Simulation summary

[r²SCAN with HSE06's shift] Zn/Al-doped In₂O₃ glass (8 cation % Zn and 6 cation % Al) (remark: a learned potential made the glass): n at 633 nm = 2.117
[r²SCAN with HSE06's shift] IGTO glass (In:Sn:Ga = 63:20:17) (remark: a learned potential made the glass): n at 633 nm = 2.100
[r²SCAN with HSE06's shift] IGZO glass (In:Zn:Ga = 53:28:19) (remark: a learned potential made the glass): n at 633 nm = 2.079
[r²SCAN with HSE06's shift] ITZO glass (Sn:Zn:In = 47:40:13) (remark: a learned potential made the glass): n at 633 nm = 2.068
[r²SCAN with HSE06's shift] Ge-doped In₂O₃ glass (5 cation % Ge) (remark: a learned potential made the glass): n at 633 nm = 2.150
[r²SCAN with HSE06's shift] Sn-Zn-Ga-O glass (cation ratio Sn:Zn:Ga = 42:40:18) (remark: a learned potential made the glass): n at 633 nm = 2.040